Within one-shot HSE06 on r2SCAN+rVV10 orbitals and geometries, a free-standing (111) film of 5 cation layers cut from non-polar orthorhombic (Pbcn) Hf0.5Zr0.5O2 (indexed on a 4.9 × 5.7 × 5.2 Å cell, Hf and Zr in alternate planes, with 2 × (O replaced by 2 F) on each face per 48 Å² cell) (remark: not checked against measurements) is found to have a surface energy γ (mean of both faces, relative to the crystal and free HF and H2O at 0 K) of -0.3 J m⁻², a ΔE vs. bulk m-phase (P21/c) and free HF and H$_{2}$O at 0 K of 1.4 meV per cation and an E(parent bulk) − E(monoclinic P21/c bulk) of 82.2 meV per cation.